HfO<sub>2</sub> (Pca2<sub>1</sub>, #29), titanium-zirconium pair (TiHf–ZrHf), charge +1, spin 1/2, about C1 symmetry, nucleus: Hf with 7 O at 2.03 to 2.26 Å, 2.26 Å from the atom with the most spin
functional: PBEsol on HSE06 geometries
remark: hardly checked against measurements for such a metal; a lower, rearranged state exists; the electron may be partly the host's own; the isotropic part lacks core polarization
¹⁷⁷Hf isotropic hyperfine parameter a<sub>iso</sub>: -7.34 MHz
¹⁷⁷Hf anisotropic hyperfine parameter b (A∥ = a + 2b): 0.44 MHz

a 2-atom Nb cluster on monolayer 1T-HfS2, unreacted with the surface
functional: rev-vdW-DF2
remark: the same calculation in r2SCAN+rVV10 missed its lab check
E(heaped or upright) − E(flat-lying): 2.45 eV

Ru(0001) covered with a layer of atomic O, 10.5 O atoms per nm²
functional: r2SCAN+rVV10 on rescaled rev-vdW-DF2 geometries
remark: the same calculation in rev-vdW-DF2 missed its lab check on pure metals
reaction energy per O atom for H<sub>2</sub>O(g) → O* + H<sub>2</sub>(g), negative if exothermic: -0.21 eV

alpha-quartz SiO<sub>2</sub>, aluminum-fluorine pair (Al<sub>Si</sub>–F<sub>i</sub>), total magnetic moment 1 μB for q = +1 and 0 μB for q = 0
functional: DD-r2SCAN
remark: the same atoms are lower as another defect
ΔQ in the one-dimensional configuration coordinate diagram (+1/0): 2.20 amu^½ Å
maximum displacement of any atom between the q = +1 and q = 0 geometries: 0.17 Å

intermediate minimum on the potential energy surface for the gas-phase oxidative addition Ru(CH<sub>2</sub>CHCH<sub>2</sub>)<sub>2</sub> + SiH<sub>2</sub>Cl<sub>2</sub> → Ru(CH<sub>2</sub>CHCH<sub>2</sub>)<sub>2</sub>(SiH<sub>2</sub>Cl)Cl, singlet state, old and new bonds both present
functional: ωB97M-V//ωB97X-D3(BJ)
remark: not checked against measurements
enthalpy minus the summed enthalpies of the isolated reactants, all at 298 K: -145.6 kJ/mol

gas-phase dissociation ZrPh(OMe)3⁺ (rearranged) → ZrPh(OMe)2 + OCH3⁺ (rearranged)
functional: ωB97M-V//ωB97X-D3(BJ)
remark: not checked against measurements
dissociation energy at 0 K: 4.57 eV

substrate-free ZrO<sub>2</sub> film 8 cation layers thick, cut parallel to the (011) plane of the monoclinic P21/c crystal, both surfaces substituted, each with 1 × (3 O → 2 N) per 38 Å²
functional: one-shot HSE06 on r2SCAN+rVV10 orbitals and geometries
remark: not checked against measurements; the k-mesh can miss a band edge
electron affinity χ (two-surface average): 1.19 eV
theoretical bandgap (counting any surface states): 4.74 eV

(10-10)-oriented AlN functionalized with a single NH<sub>2</sub> at every surface Al site and a single H at every surface N site, reaction N-AlMe2* + H → N-AlMe(CH2)* + H2 (hydrogen abstraction by a radical; following N-H* + AlMe3 → N-AlMe2* + CH4; the grafted Al is bonded to one N and one NH2 of the surface), lateral cell size 0.93 nm²
functional: RPBE//r2SCAN+rVV10
remark: not checked against measurements
E<sub>ads</sub> before reaction (negative = bound): -0.01 eV

SiC (F-43m), As on Si's site at the C core of the Lomer edge dislocation, Burgers vector 1/2⟨110⟩, line along ⟨110⟩, glide plane (001), core structure: 5/7 ring, one defect per 12.3 Å of line
functional: r2SCAN meta-GGA
remark: the crystal between the cell's cores is strongly sheared
d<sub>NN</sub>(As), bulk, q = +1: 1.93 Å
Löwdin charge of As in the bulk, charge state +1: 1.17 e

the reaction CH3C* → CH3* + C* on Mo/Si-terminated tetragonal MoSi2(110)
functional: rev-vdW-DF2
length of the breaking C-C bond at the TS: 2.24 Å
abs(ν<sub>imag</sub>) at the TS, rigid slab: 554 cm⁻¹
total net Bader charge of the adsorbed species in the TS geometry: -2.07 e
ZPE difference between transition state and initial state: -0.10 eV

single Cu adatom at an A step (with a square microfacet) of Zn(0001)
functional: transition-state theory on PBEsol with r2SCAN+rVV10's prefactor
remark: the same calculation in r2SCAN+rVV10 missed its lab check on barriers; the adatom is metastable, as it's lower once it enters or rearranges the surface; only a scale, as the barrier is under 3 kT
exchange-mediated step-descent rate per path, 25 °C: 1.6e+12 s⁻¹
exchange-mediated step-descent rate per path, 100 °C: 1.7e+12 s⁻¹
exchange-mediated step-descent rate per path, 250 °C: 1.8e+12 s⁻¹
exchange-mediated step-descent rate per path, 400 °C: 1.8e+12 s⁻¹

monoclinic Ga<sub>2</sub>O<sub>3</sub>, zinc-lithium pair (Zn<sub>Ga</sub>–Li<sub>i</sub>), charge +1, spin 1/2, on the Ga site with 4 O at a mean 1.84 Å, about C1 symmetry, nucleus: Ga with 4 O at 1.82 to 1.89 Å, 3.24 Å from the atom with the most spin
functional: DD-PBE0 on HSE06 geometries
⁶⁹Ga nuclear quadrupole coupling eQV_zz/h: 24.8 MHz
N↑ − N↓ in the atom's Voronoi cell: -0.003 electrons

zircon-type HfSiO<sub>4</sub>, phosphorus-silicon pair (PSi–SiHf), charge 0, spin 1/2, about C1 symmetry, nucleus: O with 2 Si at 1.66 to 1.77 Å and 1 Hf at 2.29 Å, 1.77 Å from the atom with the most spin
functional: HSE06 hybrid DFT
p contribution to the site's PAW-sphere spin magnetisation: 0.037 electrons

amorphous GaZnO_x (Ga/Zn = 5/1), 60 Ga atoms, non-defective cell, melt-quench realization 5
functional: HSE06 on r2SCAN geometries
remark: such values missed their lab check; a learned potential made the glass
mean absolute ⁷¹Ga quadrupolar coupling constant C_Q over all sites: 17.4 MHz
mean absolute ⁷¹Ga C_Q of the 37 GaO4 sites: 17.5 MHz
mean absolute ⁷¹Ga C_Q of the 22 GaO5 sites: 17.2 MHz

one adsorbed Co atom on a (111)-oriented Pt substrate compressed by 1.5% along both in-plane directions
functional: RPBE
remark: the same calculation in r2SCAN+rVV10 missed its lab check on metal adatoms
adsorption energy relative to the free atom (negative = bound): -3.333 eV

exchange reaction GaF<sub>3</sub>(g) + SiH(CH<sub>3</sub>)<sub>3</sub>(g) → GaHF<sub>2</sub>(g) + SiF(CH<sub>3</sub>)<sub>3</sub>(g)
functional: ωB97X-D3(BJ)
Ga-H bond length in the first product (bond formed by the reaction): 1.54 Å
Ga–H Mayer bond order in the first product (new bond): 0.97
q<sub>Hirshfeld</sub>(Ga) in product 1: 0.68 e
r_Si–F (new bond in product 2): 1.62 Å
Si-F Mayer BO (bond formed, product 2): 1.07
Hirshfeld charge at the Si center of the second product: 0.45 e

splitting of surface-bound H<sub>2</sub>O into surface-bound OH and H on the iridium (111) surface already carrying 1.9 ethylcyclopentadienyl ligands per square nanometer, lateral cell area: 1.61 nm²
functional: r2SCAN+rVV10//rev-vdW-DF2
remark: the same calculation in rev-vdW-DF2 missed its lab check on clean surfaces' barriers; it binds differently on the clean surface; the clean surface's cell may differ in width
coverage-induced shift of the transition-state energy from its clean-surface value, both relative to the gas phase: -0.06 eV

H-modified Al(111) (1.2 H nm⁻² added to the bare surface), recoil ejection of AlH from the surface, kick along the outward normal to the group AlH as a whole, which has 9 Al-Al and 2 H-Al bonds to the surface and whose Al lies 0.86 Å below the highest atom, 0.83 nm² cell at 0 K, one trajectory after a recoil of 4.734 eV, the departing fragment being the kicked atoms with any ligands that hung on them, less any that have broken away
functional: r2SCAN molecular dynamics
height gained by the departing fragment at t = 80.79 fs: 3.52 Å
height gained by the departing fragment at t = 99.16 fs: 4.09 Å
height gained by the departing fragment at t = 122.45 fs: 4.59 Å

F transfer to the surface (WF<sub>6</sub>* → WF<sub>5</sub>* + F*) on the Si-terminated (112) slab of tetragonal WSi<sub>2</sub> with a preadsorbed Cl layer of 6.4 atoms nm⁻², lateral cell area: 1.24 nm²
functional: r2SCAN+rVV10//rev-vdW-DF2
remark: the same calculation in rev-vdW-DF2 missed its lab check on clean surfaces' barriers; the layer has a lower arrangement that the search missed; the surface itself rearranges; may include a further rebuilding of the surface
apparent activation energy relative to the gas-phase reactant: 0.14 eV

clean TiN(100), surface Ti atom (bonded to 5 N and H; 0.1 Å below the adsorbate-free surface's top heavy atom) beside the adsorbed product of the step Si2H6 → SiH3* + SiH3*, 0.86 nm⁻² coverage
functional: PBEsol ΔSCF on r2SCAN+rVV10 geometries
remark: its lab check passed, but had no case like this; the product may have lower forms
Ti 2p3/2 CLS relative to the substrate component: -0.06 eV

Ta3 cluster adsorbed on clean RuAl(110), lowest-energy 2D structure, lying flat
functional: DFT (PBEsol)
shortest Ta-Ta distance in the cluster: 3.18 Å
nearest-neighbour distance to surface Ru: 2.29 Å
Q<sub>Bader</sub> of the cluster: 0.85 e
net Hirshfeld spin moment of the cluster: 0.2 μ_B
adhesion energy of the cluster to the support, without cluster relaxation energy (positive = attractive): 19.85 eV

cubic Y2O3 (Ia-3), N on O's site, net spin 1 μB at charge +4 and 2 μB at charge +3, in a metastable form at charge +3
functional: DD-r2SCAN
remark: it has rearranged away from the named sites; one charge is never the lowest (negative U)
ε(+4/+3) − E<sub>v</sub>: 3.49 eV
E<sub>c</sub> − ε(+4/+3): 3.32 eV

CuAu-I ordered InGaAs2 (P-4m2), Be on Ga's site next to a vacancy of As, In and Ga in alternate (001) planes (the real alloy is mostly random), charge 0
functional: r2SCAN meta-GGA
remark: the vacancy's electrons may be shared out unevenly
average net Bader charge of 2 arsenic atoms at a distance of 4.4 Å from the defect centre: -0.69 e
average net Bader charge of 2 indium atoms at a distance of 4.9 Å from the defect centre: 0.70 e
net Bader charge of one gallium atom located 5.0 Å from the centre of the defect: 0.68 e

hydroxylated α-Al<sub>2</sub>O<sub>3</sub>(0001) surface with 15.3 bridging OH groups per nm², band of the umbrella of CH3 bonded to N (2 modes per cell) at the reacting site before the step O-H* + O-SiMe2(NMe2)* → (O)2SiMe2* + HNMe2 (earlier: SiMe2(NMe2)2 binds at O-H and loses NMe2 as HNMe2), A<sub>cell</sub> = 1.4 nm²
functional: r2SCAN+rVV10
remark: such values missed their lab check in r2SCAN+rVV10
ν̃_harm of the band's lowest-wavenumber component: 1425 cm⁻¹
upper end of the band's harmonic frequency range: 1452 cm⁻¹